Calculated properties

CsTlSiTe₂S (space group C2/m) was studied in r2SCAN+rVV10, where its effective electron mass at 8° to the a direction equals 0.31 m0, its effective electron mass at 8° to the ab-plane normal equals 0.71 m0 and its effective mass of electrons along the crystallographic b axis equals 3.3 m0.

Within r2SCAN+rVV10, Li2PbRuCl8 (space group P-1) is found to have a c-axis electron effective mass of 1.9 m0 and a conduction-band effective mass at 18° from [11̄0] of 33 m0.

KTl₂AsBr₆ (space group R3̄) was studied in r2SCAN+rVV10, where its electron mass m* in the basal (ab) plane equals 1.3 m0 and its c-axis electron effective mass equals 0.83 m0.

Na2CaUCl8 (space group P2/m) was studied in r2SCAN+U, where its effective mass of electrons along the crystallographic b axis equals 15 m0 and its conduction-band effective mass at 2° from [101] equals 20 m0.

Within r2SCAN+U, Sr11LaFe6Mo6O36 (space group P1) is found to have a me*[100] of 0.65 m0.

C30H24CdN4O8 (space group P-1) was studied in r2SCAN+rVV10, where its effective electron mass along a direction 22° from [010] equals 3.4 m0 and its electron effective mass along a direction 8° from [001] equals 11 m0.

Na₂PdTeO₆ (space group P3̄1c) was studied in r2SCAN, where its electron mass m* in the basal (ab) plane equals 2.4 m0 and its c-axis electron effective mass equals 3.0 m0.

Within r2SCAN, MgNb₂Co₃Sb₃ (space group Cc) is found to have a conduction-band effective mass at 6° from [101] of 1.4 m0, an effective mass of electrons along the crystallographic b axis of 1.6 m0 and a conduction-band effective mass at 6° from [101̄] of 5.1 m0.

Within r2SCAN+rVV10, C₁₆H₂₄Mn₂N₂O₁₀ (space group P1̄) is found to have a conduction-band effective mass at 7° from [110] of 2.1 m0, a conduction-band effective mass at 21° from [11̄0] of 5.7 m0 and an effective electron mass at 9° to the ab-plane normal of 25 m0.

RbHoSiSe₄ (space group P2₁/m) was studied in r2SCAN+rVV10, where its effective mass of electrons along the crystallographic b axis equals 0.43 m0, its effective electron mass at 2° to the a direction equals 0.64 m0 and its effective electron mass at 2° to the ab-plane normal equals 17 m0.

SrBeZr₂N₄ (space group Cmcm) was studied in r2SCAN, where its me*[100] equals 0.22 m0, its effective mass of electrons along the crystallographic b axis equals 0.48 m0 and its c-axis electron effective mass equals 0.78 m0.

Within r2SCAN, CaMgNbO₄F (space group C2/c) is found to have an electron effective mass along a direction 5° from [001] of 0.62 m0, a conduction-band effective mass 5° off the bc-plane normal of 0.88 m0 and an effective mass of electrons along the crystallographic b axis of 0.91 m0.